{"compound": "NH3/graphene (one molecule, free-standing sheet, one C6 ring missing, 6 rim C replaced by O)", "method": "transition-state theory on rev-vdW-DF2 on r2SCAN+rVV10 geometries", "remark": "not checked against measurements; rough, by a factor of ten or more; no tunnelling", "log10 of the rate of crossing the barrier through the sheet in s⁻¹ (per opening, from the gas at 1 bar, 25 °C)": -1.6, "log10 of the rate of crossing the barrier through the sheet in s⁻¹ (per opening, from the gas at 1 bar, 400 °C)": 2.4}
{"compound": "one Ar atom on free-standing monolayer h-BN with a triangular nine-atom hole (six B and three N) whose 9 rim atoms each carry one H", "method": "transition-state theory on RPBE-D3(0) on r2SCAN+rVV10 geometries", "remark": "not checked against measurements; rough, by a factor of ten or more; no tunnelling", "log10 of the rate of crossing the barrier through the sheet in s⁻¹ (per opening, from the gas at 1 bar, 25 °C)": 5.6, "log10 of the rate of crossing the barrier through the sheet in s⁻¹ (per opening, from the gas at 1 bar, 400 °C)": 6.2}
{"compound": "one HCl molecule on free-standing monolayer h-BN with a four-atom hole (one N and its three neighbours) whose 6 rim atoms are replaced by O", "method": "transition-state theory on rev-vdW-DF2 on r2SCAN+rVV10 geometries", "remark": "not checked against measurements; rough, by a factor of ten or more; no tunnelling", "log10 of the rate of crossing the barrier through the sheet in s⁻¹ (per opening, from the gas at 1 bar, 25 °C)": -23.4, "log10 of the rate of crossing the barrier through the sheet in s⁻¹ (per opening, from the gas at 1 bar, 400 °C)": -7.6}